Computed values

Compound; Symmetry; System; Method; Remark; Result
NiPt3Ti4Ge4; R3m; +3% biaxial strain in the (0001) plane, other dimensions held; GGA-PBEsol; doubtful; me* 2.46 m_e
TaK3O8; I-42m; +1.6% biaxial strain in the (001) plane; SCAN; doubtful; mh* (harmonic average over directions) 4.089 m_e
W2S3Se; P-6m2; P-6m2 order with 15% unlike pairs; rev-vdW-DF2; -; "crystallographic density Dx 8.052 g/cc; nearest-neighbor distance averaged over all atoms 2.448 Å; unit cell dimension a 3.203 Å; unit-cell edge length c 25.21 Å"
Pt4GeSi3; Pm; +2% uniaxial strain along [100]; PET-OMAD-S (machine-learned potential); -; volume 15.3 Å3/atom